Calculated properties

When slip by 1/2[1-10] on the (111) plane in InSb (F-43m, cubic) (shuffle-set slip, ε$_{zz}$ = −3% (z along the slip-plane normal), with the work term for the corresponding constant stress) is calculated with LDA on r2SCAN geometries (remark: not checked against measurements), the unstable stacking fault energy γ$_{usf}$ with in-plane relaxation also allowed is 513 mJ/m².